- Cr4AuGeC2 (No. 187): HSE06 wavenumber of the lowest-lying optical phonon at the Brillouin zone centre (negative if imaginary) 54.95 cm^-1
- Sr2Mg2ZnIn3Si4 (No. 8): PET-OMat-S (machine-learned potential) wavenumber of the lowest-lying optical phonon at the Brillouin zone centre (negative if imaginary) 45.22 cm^-1
- VW2Se6 (No. 162): rVV10 wavenumber of the lowest-lying optical phonon at the Brillouin zone centre (negative if imaginary) -104.6 cm^-1
- Mn2IrRu2PtAl2 (No. 115): PBEsol wavenumber of the lowest-lying optical phonon at the Brillouin zone centre (negative if imaginary) 98.71 cm^-1
- RbMg4PAs2 (No. 123): MACE-MPA-0 (machine-learned potential) wavenumber of the lowest-lying optical phonon at the Brillouin zone centre (negative if imaginary) 26.92 cm^-1
- Zr2GeC MAX phase: PET-OMat-S (machine-learned potential) wavenumber of the lowest-lying optical phonon at the Brillouin zone centre (negative if imaginary) 73.28 cm^-1
- Ga2AlB3N6 (P-62m): PET-OMat-S+D3(BJ) (machine-learned potential) wavenumber of the lowest-lying optical phonon at the Brillouin zone centre (negative if imaginary) -312.3 cm^-1
- Fe2CrMn (Fm-3m): PBEsol wavenumber of the lowest-lying optical phonon at the Brillouin zone centre (negative if imaginary) 226.4 cm^-1
- C6H8In2O4 (No. 2): rVV10 wavenumber of the lowest-lying optical phonon at the Brillouin zone centre (negative if imaginary) 54.02 cm^-1
- Ru2Co3Rh (Pmm2): MACE-MPA-0 (machine-learned potential) wavenumber of the lowest-lying optical phonon at the Brillouin zone centre (negative if imaginary) 90.32 cm^-1
- MgZrNi (No. 189): PBEsol wavenumber of the lowest-lying optical phonon at the Brillouin zone centre (negative if imaginary) 90.36 cm^-1
- HfRhIn5 (No. 123): MACE-MPA-0 (machine-learned potential) wavenumber of the lowest-lying optical phonon at the Brillouin zone centre (negative if imaginary) 75.27 cm^-1
- Mg2In2S3Te2 (No. 164): MACE-MPA-0+D3(BJ) (machine-learned potential) wavenumber of the lowest-lying optical phonon at the Brillouin zone centre (negative if imaginary) 22.71 cm^-1
- HfNbC2 (No. 123): MACE-MPA-0 (machine-learned potential) wavenumber of the lowest-lying optical phonon at the Brillouin zone centre (negative if imaginary) 158.2 cm^-1
- Ru2Rh4Ni5 (No. 2): PBEsol wavenumber of the lowest-lying optical phonon at the Brillouin zone centre (negative if imaginary) 127.4 cm^-1
- SnTeSe4 (No. 12): rev-vdW-DF2 wavenumber of the lowest-lying optical phonon at the Brillouin zone centre (negative if imaginary) 49.02 cm^-1
- MgRuCo2C (No. 123): r2SCAN wavenumber of the lowest-lying optical phonon at the Brillouin zone centre (negative if imaginary) 110.9 cm^-1
- VCr5RhNi (No. 25): PET-OMat-S (machine-learned potential) wavenumber of the lowest-lying optical phonon at the Brillouin zone centre (negative if imaginary) 121.1 cm^-1
- MgIn2Te4 (magnesium indium telluride) (No. 40): MACE-MPA-0 (machine-learned potential) wavenumber of the lowest-lying optical phonon at the Brillouin zone centre (negative if imaginary) 28.20 cm^-1
- La2YSnSb (No. 26): PET-MAD-S 1.6 (machine-learned potential) wavenumber of the lowest-lying optical phonon at the Brillouin zone centre (negative if imaginary) 52.08 cm^-1
- NbZrGe2O8 (No. 111): MACE-MPA-0 (machine-learned potential) wavenumber of the lowest-lying optical phonon at the Brillouin zone centre (negative if imaginary) -188.8 cm^-1
- hcp hafnium (No. 194): PBEsol wavenumber of the lowest-lying optical phonon at the Brillouin zone centre (negative if imaginary) 78.40 cm^-1
- C2H2N2S2 (No. 61), at 3 GPa: HSE06+D3(BJ) wavenumber of the lowest-lying optical phonon at the Brillouin zone centre (negative if imaginary) 39.88 cm^-1
- BaZn2Si (No. 194): PET-OMat-S (machine-learned potential) wavenumber of the lowest-lying optical phonon at the Brillouin zone centre (negative if imaginary) 30.52 cm^-1
- Mg3Ag2P2S (No. 123): PET-OMAD-S (machine-learned potential) wavenumber of the lowest-lying optical phonon at the Brillouin zone centre (negative if imaginary) 40.80 cm^-1
- RhCo3Ag3Pt (No. 115): MACE-MPA-0 (machine-learned potential) wavenumber of the lowest-lying optical phonon at the Brillouin zone centre (negative if imaginary) 80.55 cm^-1
- MgZrPt (No. 189): r2SCAN wavenumber of the lowest-lying optical phonon at the Brillouin zone centre (negative if imaginary) 81.05 cm^-1
- MnFe6Ni7 (P4/mmm): MEAM (force field) wavenumber of the lowest-lying optical phonon at the Brillouin zone centre (negative if imaginary) 38.63 cm^-1
- Ca4SiGe3 (No. 8): PBEsol wavenumber of the lowest-lying optical phonon at the Brillouin zone centre (negative if imaginary) 94.23 cm^-1
- Ag2CuAsO4 (P1): MACE-MPA-0 (machine-learned potential) wavenumber of the lowest-lying optical phonon at the Brillouin zone centre (negative if imaginary) 50.70 cm^-1
- Nb5Mn4Ru (No. 123): SevenNet-0 (machine-learned potential) wavenumber of the lowest-lying optical phonon at the Brillouin zone centre (negative if imaginary) 39.53 cm^-1
- MgSnHfO4 (Imma): MACE-MPA-0 (machine-learned potential) wavenumber of the lowest-lying optical phonon at the Brillouin zone centre (negative if imaginary) -158.1 cm^-1